First-principles data

[PBE+D3] Ga₆As₂Sb₃P [Cm] (remark: doubtful: it includes the strain energy of another functional's geometry): mixing energy relative to Ga₃AsSb₂ and Ga₃AsP₂ in the Cmc21 structure = 28.02 meV per atom
[PBE+D3] Ga₃AsSbP [Cm] (remark: doubtful: it includes the strain energy of another functional's geometry): mixing energy relative to Ga₃AsSb₂ and Ga₃AsP₂ in the Cmc21 structure = 22.78 meV per atom